TlAgMgCdSe4 (space group P3m1); r²SCAN; volume 27.3 Å³ per atom
Ca4Al2Sb2Se3 (space group C2/m); r²SCAN; density 3.86 g/cm³; energy above competing phases 97 meV/atom; cohesive energy 4.00 eV/atom
Y₃Sc₃MoSb₂ (space group P-62m), (10-10) facet; r²SCAN; work function 3.01 eV
YSc₄N₅ (space group R-3m); r²SCAN; density 4.68 g/cm³; energy above competing phases 40 meV/atom; cohesive energy 6.51 eV/atom
Fe₃Co₃B₂Sb (space group P4₂/mcm); GGA-PBEsol; bulk modulus 152 GPa
PbTcO₃ (space group Fd-3m); r²SCAN; bulk modulus 163 GPa
Y₃CoRuAu₄Si₆ (space group I-4m2); r²SCAN; shear modulus 65 GPa; Young's modulus 170 GPa
Co8Se3S13 (space group P1); r²SCAN; shear modulus 63 GPa; Young's modulus 160 GPa
CdZn3Ga4Sb4Te4 (space group Pm); r²SCAN; electronic permittivity by r2SCAN 11.00
Zr₂TiO₆ (space group P4₂/mnm); r²SCAN; density 5.01 g/cm³; energy above competing phases 66 meV/atom; cohesive energy 7.22 eV/atom
CaHf2GeO7 (space group Cmcm); HSEsol; volume 11.1 Å³ per atom
HfTa₂C₂ (space group Fddd), (311) facet; r²SCAN; work function 3.65 eV
NiAlO(AsO₄) (space group Pnma), neutral O-site vacancy (V_O); r2SCAN+U; change of the net moment by a vacancy 0.00 μB
TiRe (space group Pm-3m); r²SCAN; density 13.00 g/cm³; energy above competing phases 49 meV/atom; cohesive energy 6.54 eV/atom; states at Fermi level 0.71 per eV per atom
NASICON-type NaSn₂(PO₄)₃ (space group R-3), (01-12) facet; r²SCAN; surface energy 0.96 J/m²
NaAuSc₆I₁₂ (space group R-3); HSE; theoretical least direct gap 1.29 eV
Ba2HfSe4 (space group P42/ncm); r²SCAN; density 5.83 g/cm³; energy above competing phases 29 meV/atom; cohesive energy 4.99 eV/atom
orthorhombic perovskite strontium hafnate (space group Pnma); r2SCAN+rVV10; bulk modulus 171 GPa
CuHfRuNb₇O₂₁ (space group P1); r²SCAN; density 6.42 g/cm³; energy above competing phases 75 meV/atom; cohesive energy 6.57 eV/atom
Cs₄CaI₆ (space group R-3c); r2SCAN+rVV10; shear modulus 7 GPa; Young's modulus 18 GPa
monoclinic copper germanium sulfide; r2SCAN+rVV10; net magnetic moment 0.00 μB per atom
CoNi₃Sb₄ (space group Pmma); r²SCAN; shear modulus 62 GPa; Young's modulus 158 GPa
Ca₂Sc₃HfO₈ (space group Pmn2₁); r²SCAN; volume 11.9 Å³ per atom
SrCu₃O₄ (space group Cmmm); HSE; theoretical least direct gap 3.39 eV; density 5.27 g/cm³; energy above competing phases 4 meV/atom
Ra2InNbO6 (space group Fm-3m); r²SCAN; formation energy -2.82 eV per atom
HgSiS₃ (space group Pnma); HSE; theoretical least direct gap 2.93 eV; theoretical band gap with spin-orbit coupling 2.94 eV
MgFe (space group P6/mmm); GGA-PBEsol; density 4.13 g/cm³; energy above competing phases 482 meV/atom; states at Fermi level 0.99 per eV per atom
Ni₇RhCu₇Zn₁₃Ge₄ (space group P4mm); r2SCAN+rVV10; volume 12.2 Å³ per atom
Zr₈TiNbZn₂Sb₄ (space group I-42m); r²SCAN; bulk modulus 125 GPa
CsAsS₆ (space group Pmn2₁); r2SCAN+rVV10; net magnetic moment 0.00 μB per atom
SrNdAlGeO₆ (space group C2/c); r²SCAN (remark: 4f levels left out); theoretical band gap 4.37 eV
CsTlP₂S₆ (space group Pmmn); r²SCAN; formation energy -0.63 eV per atom